First-principles data

Compound; Space group; System; Functional; Remark; Result; expt.
FeCo2Ni; I-4m2; +1.6% biaxial strain in the (001) plane, other dimensions held; HISS; doubtful: the cells may be in different spin or electronic states, so their differences needn't come from the stated change; net magnetization 2.02 Bohr magnetons per atom; -
rhombohedral ordered CdSi₀.₅Ge₀.₅O₃; No. 148; R3̄ chemical order, 0% hetero-pairs; HSE06 hybrid DFT; -; energy relative to the ordered R3 structure 11.78 meV/atom; -
Sc4P3Bi; Pm-3m; on the lattice of Y4P3Bi; HSE06 hybrid DFT; -; calculated band gap 0.00 eV; -
HfPt2S6; P-31m; -; MACE-MPA-0+D3(BJ) (machine-learned potential); -; atomic volume 19.6 A^3/atom; -
triclinic C₄Br₄S₃; No. 2; -0.75% (010) biaxial strain; HSE06+D3; doubtful; m_h* (harmonic average over directions) 3.385 m_e; -
tetragonal PdCu₂Al₃; No. 123; under biaxial strain of +1.6% in the (001) plane, other dimensions fixed; r²SCAN-L; -; "N(E) within ~0.2 eV of E_F 0.262 states/eV per atom; strain energy 5.374 meV/atom; mean in-plane stress (negative in compression) 4.088 GPa"; -
TlNiRhCl6; P-31m; -; PBEsol+DMFT; -; "maximum long-time d-shell magnetic moment in the paramagnetic phase 1.854 μB; largest instantaneous d-shell magnetic moment 1.893 μB"; -
SiO2; I41/amd; +0.5% uniaxial strain along [100]; HSE06 hybrid DFT; -; calculated band gap 7.44 eV; unstrained SiO2 (amorphous, fused silica): band gap 8.9 eV
alpha-Ga₄GeO₈; No. 12; under uniaxial strain of +3% in the [010] direction; HSE06 hybrid DFT; -; calculated band gap 4.03 eV; -
rhombohedral KRhSe₂; No. 166; -; r2SCAN meta-GGA; -; calculated band gap 1.03 eV; -
rhombohedral CoMn₂VO₆; No. 146; -; SevenNet-0 (machine-learned potential); -; bulk modulus B 113 GPa; -
tetragonal YScSi; No. 139; -; r2SCAN meta-GGA; doubtful: the average over energy may be far from the value at the Fermi level itself, and can even change the other way; N(E) within ~0.2 eV of E_F 1.098 states/eV per atom; -
orthorhombic Hf₃NbRu₃Co; No. 38; -; MACE-MPA-0 (machine-learned potential); -; "G_VRH 60.62 GPa; aggregate Young's modulus Y (VRH) 163.6 GPa; Poisson's ratio (Voigt–Reuss–Hill average) 0.349; longitudinal wave speed c_L in a polycrystal 4.571 km s⁻¹; transverse sound velocity v_t of the polycrystalline aggregate 2.201 km s⁻¹; θ_D from the mean sound velocity 289.8 K"; -
tetragonal SrLaAlO₄; No. 107; -; WC; -; atomic volume 12.6 A^3/atom; -
cubic WNiCoCu; No. 216; -; WC; doubtful; "N(E) within ~0.2 eV of E_F 0.958 states/eV per atom; largest on-site spin moment 0.678 μB"; -
triclinic MnPd₄; No. 2; under uniaxial strain of +0.5% in the [010] direction; DFT-LDA; -; net magnetization 0.00 Bohr magnetons per atom; -